Calculated properties

| compound | symmetry | case | experiment | theory | calculated E$_{g}$ [eV] |
|---|---|---|---|---|---|
| vacancy-ordered double perovskite Cs2SnCl6 | Fm-3m | -1% biaxial strain in the (001) plane | unstrained Cs2SnCl6 (vacancy-ordered double perovskite, Fm-3m): band gap 3.9 eV | HSE06@PBE | 3.93 |
| SrMg$_{2}$N$_{2}$ | P$\bar{3}$m1 | -3.6% biaxial strain in the (0001) plane | - | GW (G0W0@PBE) | 2.64 |
| PbWO$_{5}$ | Pm | - | - | HSE06@PBE | 1.56 |
| WSb2 | Fdd2 | - | - | LAK | 0.00 |
| In$_{2}$AuCl$_{3}$ | P$\bar{3}$m1 | - | - | LDA (VWN) | 0.94 |
| MgSnSTe | P4/mmm | at 4 GPa | - | PBE | 0.00 |
| Sr$_{2}$PbTiO$_{6}$ | P4/mmm | - | - | rSCAN | 0.88 |
| InGa$_{4}$AlAs$_{6}$ | P3m1 | -1% uniaxial strain along [0001] | - | PBEsol | 0.27 |
| CuPt | Pm$\bar{3}$m | - | - | rSCAN | 0.00 |
| WMo3O12 | - | sheet | - | r2SCAN | 1.60 |
| silica (SiO$_{2}$) | Pccn | - | SiO2 (phase not stated): band gap 8.95 eV | PBE | 5.66 |
| CsAlH4 | Pnma | - | - | HSE06 | 6.19 |
| ZrO2 | P42/nmc | - | band gap 5.8 eV (tetragonal) | HSE06@PBE | 6.10 |
| CsPbSnI5 | Fmmm | -0.5% uniaxial strain along [010] | - | revPBE+D3(BJ) | 1.63 |
| Cd2LaTaN4 | I-4m2 | at 6 GPa | - | WC | 0.00 |
| LaScAl$_{2}$O$_{6}$ | Imm2 | - | - | PBEsol | 3.68 |
| Cu$_{4}$GaAsO$_{8}$ | I$\bar{4}$m2 | - | - | LDA | 0.00 |
| PbHgSSe | P-6m2 | - | - | LDA | 0.00 |
| AgInSeS | I2$_{1}$2$_{1}$2$_{1}$ | on the lattice of AgGaSeS | - | PBE0@PBE | 2.05 |
| GaAlNSb | P3m1 | - | - | HSE06 | 0.00 |
| Sn$_{3}$GeO$_{8}$ | Cmmm | -3% uniaxial strain along [001] | - | HSE06@PBE | 2.58 |
| ScSbSe$_{2}$Te | R3m | - | - | GW (G0W0@PBE) | 0.92 |
| InAlPAs | Pmm2 | - | - | PBEsol | 1.04 |
| Al$_{3}$PAs$_{2}$ | I$\bar{4}$m2 | - | - | PBE0 | 2.83 |